Calculated properties

When Cu2CdB2O6 (P21/c) is calculated with hybrid DFT (HSE06), the largest magnitude of the magnetisation integrated over one Cu-centred atomic sphere is 0.75 Bohr magnetons and the largest magnitude of the magnetisation integrated over one O-centred atomic sphere is 0.15 Bohr magnetons.

We ran hybrid DFT (HSE06) on As1 Cs2 F8 (C2/m, monoclinic) and found that its largest magnitude of the magnetisation integrated over one F-centred atomic sphere is 0.48 Bohr magnetons.

We ran hybrid DFT (HSE06) on Li2W(PO4)2 (P21/c) and found that its largest magnitude of the magnetisation integrated over one W-centred atomic sphere is 0.98 Bohr magnetons.

We ran hybrid DFT (HSE06) on F6 Mo1 Sr1 (C2/m, monoclinic) and found that its largest magnitude of the magnetisation integrated over one Mo-centred atomic sphere is 1.10 Bohr magnetons.